Computed values

formula & symmetry & system & theory & remark & result \\
\hline
bilayer of GaSe-type In2SeTe (Se-In-In-Te from the bottom) on GaSe-type In2SeTe (Te-In-In-Se from the bottom) midway between AbbA BccB and AbbA CaaC stacking & - & site letters run upward through the stack, cations lowercase and anions uppercase & HSE06-D3(BJ) on r2SCAN+rVV10 geometries & not checked against measurements; sensitive to the layer spacing, which this method didn't relax & relative energy with respect to AbbA BccB stacking 37.36 meV per unit cell \\
AlN & - & Si$_{Al}$-Y$_{Al}$ complex, defect charge -1, C1 point symmetry & RPBE at r2SCAN's lattice & - & ⟨d(Si–N)⟩ over 3 N neighbors of the defect Si 1.836 Å \\
gas-phase reaction Ru(dmpd)2 + Si(NH2)4 → Ru(dmpd)(NH2) + Si(NH2)3(CH(C(CH2)(CH3))2) & - & second reactant: a molecular model of an amino group; surface modeled: silicon nitride; dmpd: 2,4-dimethylpentadienyl & transition-state theory with Eckart tunneling on ωB97M-V//ωB97X-D3(BJ) & not checked against measurements; another of the model's groups binds in the highest saddle, which may lie too low; a lower saddle may exist & log10 k at 100 °C (high-pressure limit, k in cm³ molecule⁻¹ s⁻¹) -41.1; log10 k at 200 °C (high-pressure limit, k in cm³ molecule⁻¹ s⁻¹) -35.6; log10 k at 300 °C (high-pressure limit, k in cm³ molecule⁻¹ s⁻¹) -32.2; log10 k at 400 °C (high-pressure limit, k in cm³ molecule⁻¹ s⁻¹) -29.8 \\
Na atom dissolved interstitially in amorphous HfSiO$_{4}$ & - & E$_{F}$ = E$_{g}$/2 above the VBM & DD-PBE0 on r2SCAN geometries & not checked against measurements; a learned potential made the glass & most stable charge state 1 e \\
beta-Si3N4 & P63/m & B on Si's site next to a vacancy of N, on the N site with 3 Si neighbours at a mean 1.73 Å, net spin 0 μB at charge 0 and 1 μB at charge -1 & DFT-r2SCAN & one charge is never the lowest (negative U); such energies were too low in their lab check & vertical emission energy for radiative capture of an electron by the defect in charge state 0 0.08 eV; vertical photoionisation energy for electron release from charge state -1 1.65 eV; vertical luminescence energy for valence-band hole capture, initial defect charge -1 3.34 eV; vertical photoionisation energy for hole release from charge state 0 4.91 eV \\
amorphous indium gallium oxide with an atomic In:Ga ratio of 1:5 & - & Ga atom (bonded to 4 O; 2.72 Å from the defect) at interstitial H (charge +1; as a hydroxyl; nearest metals Ga at 2.3 Å, In at 2.6 Å, Ga at 2.7 Å, In at 2.9 Å and In at 2.9 Å) & HSE06 on r2SCAN geometries & such values missed their lab check; a learned potential made the glass; the sign means little, as η is near 1 & ⁷¹Ga quadrupole coupling C_Q (eQV_zz/h) 24.3 MHz \\
a-In-Ga-Zn-O (In:Ga:Zn = 4:1:1) containing an O_i defect & - & - & DFT-HSE06 & a learned potential made the glass; not checked against measurements, and a related check on crystals missed & transition energy E(0/-2), standard deviation over sites 0.19 eV; site-to-site standard deviation of the charge transition level ε(0/-2) relative to the VBM 0.19 eV \\
Ge & - & Te$_{Ge}$ defect, electrically neutral & DFT-PBEsol & from a small supercell, whose images affect the defect strongly; the host's gap nearly or wholly closes in this functional; the force constants are rough & Te self-force constant (same in all directions) 7.1 eV/Å² \\
HfO2 & Pca21 & C on O's site next to Ti on Hf's site, charge -1, spin 1/2, on the O site with 3 Hf at a mean 2.10 Å, about C1 symmetry, nucleus: Hf with 6 O at 2.03 to 2.29 Å and 1 C at 2.25 Å, 2.25 Å from the atom with the most spin & PBEsol on HSE06 geometries & hardly checked against measurements for such a metal; this charge is never the stable one; the electron may be partly the host's own; the isotropic part lacks core polarization & isotropic hyperfine coupling constant of ¹⁷⁷Hf -3.39 MHz; dipolar ¹⁷⁷Hf hyperfine coupling constant T (A∥ = a$_{iso}$ + 2T) 1.19 MHz \\
amorphous 1:3:6 indium-gallium-zinc oxide & - & In atom (bonded to 6 O; to 5 O without the defect; 3.30 Å from the defect) at an O vacancy holding one H (charge -1; as H on metal; the missing O was bonded to 1 Ga and 3 Zn; nearest metals Ga at 1.8 Å, Zn at 2.0 Å, Zn at 2.0 Å, Zn at 2.6 Å and In at 3.3 Å) & LAK on r2SCAN geometries & such values missed their lab check, which had only other elements; a learned potential made the glass; it may ionize in a larger cell; metals trap two of the electrons, and in HSE06 such forms are almost never as stable as charge +1 & ¹¹⁵In C_Q -82 MHz \\
rutile O$_{2}$Ti & - & Cr$_{Ti}$ defect, total magnetic moment 2 μB for q = 0 and 3 μB for q = -1 & DD-r2SCAN & depends on the cell's size; such values missed their lab check & emission FWHM at 0 K for electron capture in charge state 0 0.52 eV \\
amorphous indium zinc oxide with an atomic In:Zn ratio of 2:1 & - & O atom (of a hydroxyl; neighbours Zn at 1.96 Å (which has 4 O), In at 2.18 Å (6 O); H at 0.979 Å; 0.98 Å from the defect) at interstitial H (charge +1; as a hydroxyl; nearest metals Zn at 2.4 Å, Zn at 2.5 Å, In at 2.6 Å, Zn at 2.6 Å and Zn at 3.0 Å), 1 eV broadening applied, energy calibrant: measured ZnO peak & r2SCAN with half a core hole & such values missed their lab check; a learned potential made the glass & O K-edge absorption threshold (taken at a cross-section of 0.25 Mb) 533.42 eV; normalized first moment of the O K-edge XAS spectrum over 528–548 eV 539.75 eV; O K-edge NEXAFS peak position (1st of 3) 535.6 eV; O K-edge XAS peak position (peak 2 of 3) 538.9 eV; photon energy at the 3rd of 3 O K-edge absorption maxima 540.5 eV \\
CdS & P63mc & wurtzite structure, in tension along [0001], other stresses relaxed & DFT-r2SCAN & - & transverse strain ε$_{⊥}$ orthogonal to [2$\bar{1}$$\bar{1}$0] and the load under an applied tensile strain of 1% -0.3 %; transverse strain ε$_{⊥}$ orthogonal to [2$\bar{1}$$\bar{1}$0] and the load under an applied tensile strain of 2.5% -0.8 %; transverse strain ε$_{⊥}$ orthogonal to [2$\bar{1}$$\bar{1}$0] and the load under an applied tensile strain of 5% -1.5 %; transverse strain ε$_{⊥}$ orthogonal to [2$\bar{1}$$\bar{1}$0] and the load under an applied tensile strain of 7.5% -2.2 %; transverse strain ε$_{⊥}$ orthogonal to [2$\bar{1}$$\bar{1}$0] and the load under an applied tensile strain of 10% -2.9 %; transverse strain ε$_{⊥}$ orthogonal to [2$\bar{1}$$\bar{1}$0] and the load under an applied tensile strain of 12.5% -3.4 % \\
O vacancy next to 2 substitutional N on 2 neighboring O sites, near the interface of amorphous Al$_{2}$O$_{3}$ on amorphous InGaZnO$_{4}$ & - & 6.4 Å into the a-InGaZnO$_{4}$ from interface 1 & DFT-r2SCAN & one site in one model; the glass itself may hold the carrier; a nearby site is lower; a lower state of another sort isn't counted; includes a wider rearrangement of the stack; an unsure charge correction; the same calculation in HSE06 missed its lab check & (+6/+5) charge transition level above the a-InGaZnO$_{4}$ VBM 0.21 eV \\
an As dangling bond (backed by two Ga) near the interface of Al2O3 on As-terminated GaAs(001) & - & 0.7 Å into the GaAs from interface 1, the upper As-terminated (001) face of GaAs against Al2O3, total charge 0, reaction: As-H + H′2 → As-H′ + HH′ & RPBE & one path at one site in one model; an end point may not be fully relaxed; the path dips below its end; not checked against measurements & energy of the final state with respect to the neutral passivated site alone and a free H$_{2}$ molecule 0.76 eV \\
gas-phase formation of NbBr$_{4}$Cl and SiBrCl$_{3}$ from NbBr$_{5}$ and SiCl$_{4}$ via ligand exchange & - & - & ωB97M-V//ωB97X-D3(BJ) & not checked against measurements & H(TS) − H(separated reactants) at 298 K on the singlet (S = 0) surface 94.2 kJ/mol \\